DFT results

Cs2KMg2I7 (space group I4/mmm, No. 139) was studied in r2SCAN+rVV10, where its per-atom electron population of the occupied Cs(5p) states equals 6.0, its band center ε_5p − E_VBM of occupied Cs states equals -7.55 eV, its per-atom electron population of the occupied K(3p) states equals 6.0, its band center ε_3p − E_VBM of occupied K states equals -13.32 eV, its per-atom electron population of the occupied I(5p) states equals 5.7 and its band center ε_5p − E_VBM of occupied I states equals -1.42 eV.
Within r²SCAN, CaY3Cu4 (space group R-3m) is found to have an ε_2^inter(3 eV) of 6.7 and an ε_2^inter(5 eV) of 7.6.
La4Ag3Zn (space group P4/mmm) was studied in r²SCAN, where its bulk modulus equals 53 GPa.
KYCuBr5 (space group C2/c, No. 15) was studied in r2SCAN+rVV10, where its density-of-states mass of conduction electrons equals 1.0 m₀, its effective density of states at the conduction band edge at room temperature equals 2.5e+19 per cm³, its CB1–CB2 separation equals 0.26 eV, its effective hole mass equals 6.7 m₀, its m_h* (DOS) equals 8.2 m₀ and its hole effective density of states (Nv) at room temperature equals 5.9e+20 per cm³.
AmPN3 (space group C222_1, No. 20) was studied in HSE06, where its theoretical minimum vertical gap between the valence and conduction bands equals 1.19 eV.
Within HSE06, beta-Ga2O3 (space group C2/m) is found to have a theoretical band gap of 4.18 eV. Experimentally, it has a band gap of 4.8 eV (approximate).
Within r²SCAN, ordered LaPtSb0.5P0.5 (space group P3m1, No. 156) is found to have a L* value of 70, a CIELAB red-green coordinate a* of 3, a CIELAB b* of 1 and a C* value in CIELAB color space of 3.
Within r²SCAN, Fe15GaGe4 (space group P4/mmm, No. 123) is found to have an average Fe Bader charge of 0.13 e, an average Ga Bader charge of -0.11 e and an average Ge Bader charge of -0.48 e.
ordered Cs0.5K0.5TlBr2 (space group P2/m, No. 10) was studied in r2SCAN+rVV10, where its theoretical band gap equals 3.26 eV.
The 99Ru Mössbauer spectrum of TiRuIr2 (space group P4/mmm, No. 123) was studied in r²SCAN, where its δ_IS (Ru, rel. to Ru metal) equals -0.08 mm/s, its quadrupole coupling eQV_zz at the Ru site equals 0.08 mm/s, its electric field gradient V_zz at Ru equals 1.09 ×10²¹ V/m² and its EFG asymmetry parameter η at the Ru site equals 0.00.
Within r²SCAN, Y2TiMnSi2 (space group P-4m2) is found to have a cell volume per atom of 20.0 Å³/atom.
Ba3EuPa2O9 (space group C2, No. 5) was studied in r²SCAN, where its formation enthalpy equals -3.51 eV/atom.
Mg3RhZn8 (space group R3m) was studied in r²SCAN, where its L* value equals 86, its CIELAB red-green coordinate a* equals 0.00, its CIELAB b* equals 1 and its C* value in CIELAB color space equals 1.
Ni3CuSi6 (space group R-3m) was studied in r²SCAN, where its real part of the dielectric function at 633 nm equals 3.1 and its imaginary relative permittivity (2nk) at 633 nm equals 19.
Cs4TlPb3F12 (space group Im-3m) was studied in r²SCAN, where its plasma frequency equals 1.52 eV, its Fermi-surface rms average of v_F equals 3.44 ×10⁵ m/s and its electrical resistivity times electron MFP equals 75.5 ×10⁻¹⁶ Ω m².
CuIn2Se4 (space group C2/m, No. 12) was studied in r2SCAN+rVV10, where its real part of the dielectric function at 633 nm equals 7.3 and its imaginary relative permittivity (2nk) at 633 nm equals 4.1.
La2CuAl3 (space group Fmmm, No. 69) was studied in r²SCAN, where its ε_2^inter(0.5 eV) equals 44, its ε_2^inter(0.75 eV) equals 31, its ε_2^inter(1 eV) equals 26, its ε_2^inter(1.25 eV) equals 25, its ε_2^inter(1.5 eV) equals 16 and its ε_2^inter(2 eV) equals 16.
ordered Mg0.5Zn0.5 (space group Pnma, No. 62) was studied in r²SCAN, where its volume-normalised absorption cross-section of a small spherical particle in water over 400–700 nm equals 6.1 μm²/μm³ and its volume-normalised absorption cross-section of a small spherical particle in water over 700–1350 nm equals 2.7 μm²/μm³.
La2MgAg3Zn4 (space group P-4m2) was studied in r²SCAN, where its ρ × λ (worst axis) equals 16.2 ×10⁻¹⁶ Ω m².
TiRu5Si4 (space group P4/mmm) was studied in r²SCAN, where its bulk modulus equals 269 GPa.
K7(P6O18)(NO3)·H2O (space group P1, No. 1) was studied in r²SCAN, where its formation enthalpy equals -2.15 eV/atom.
Within r²SCAN, Ca2CoRu3Si4 (space group P-4m2, No. 115) is found to have a density of states at the Fermi energy of 0.51 per eV per atom.
Within r2SCAN+U+rVV10 shifted to the HSE06 gap, MnZrF6·5H2O (space group C2) is found to have a b-axis refractive index at 589 nm of 1.49, a refractive index at 589 nm nearly normal to the ab plane of 1.50 and a n (λ = 589 nm, E at 3° to a) of 1.52.
Within r2SCAN+rVV10, Sr2OSe (space group P2_1/c, No. 14) is found to have a splitting of the top two valence bands of 0.00 eV.